Computed values

According to DFT-PBEsol, Zr4WCr (P4/mmm) (in the Ta4WCr lattice) (remark: doubtful) has a net magnetic moment of 0.10 μB/atom. According to TM, Ga5Al3Sb2As6 (Amm2) has a mean electron effective mass of 0.08 m_e. At the DFT-PBEsol level, V6Mo3ZnW2 (Immm) shows a volume of 14.0 Å³/atom. At the DFT-r2SCAN level, TiTaW2 (F-43m) (remark: without LO-TO splitting) shows a highest zone-center phonon frequency of 262 cm-1. At the r2SCAN+D3(BJ) level, HfSnSe3S (Cm) shows a mean distance from S to its 3 nearest neighbours of 2.572 Å and a mean distance from Se to its 3 nearest neighbours of 2.682 Å. At the MACE-MPA-0 (machine-learned potential) level, PbSn5Te6 (C2/m) shows a shear modulus (Hill average) of 20.48 GPa, a Young's modulus (Hill average) of 51.98 GPa, a Poisson's ratio (Hill average) of 0.269, a longitudinal speed of sound in a polycrystal of 3.151 km/s, a transverse speed of sound in a polycrystal of 1.772 km/s and an elastic Debye temperature of 182.6 K. According to DFT-r2SCAN, CaZr2TeO8 (Cmmm) has a volume of 12.8 Å³/atom. At the DFT-r2SCAN level, Be4Zn4S7Se (P3m1) shows a lowest optical phonon at the zone centre (negative if imaginary) of 41.06 cm⁻¹, a mean electronic relative permittivity of 5.249, a long-wavelength refractive index (mean over directions) of 2.291 and a birefringence (extraordinary less ordinary index) of 0.041. At the DFT-PBEsol level, Pb3In2O5Se (P4/mmm) shows a volume of 17.0 Å³/atom. According to DFT-HSE06, φ-AgIn2 (I4/mcm) has a density of states within about 0.2 eV of the Fermi level of 0.327 states/eV per atom. According to DFT-r2SCAN, AlB6N4P3 (R3m) (+3% biaxial strain parallel to (0001), zero out-of-plane strain) has a lowest optical phonon at the zone centre (negative if imaginary) of 104.1 cm⁻¹. At the MACE-MPA-0 (machine-learned potential) level, PdCu6Ge (P-6m2) shows a formation energy of -0.05 eV/atom.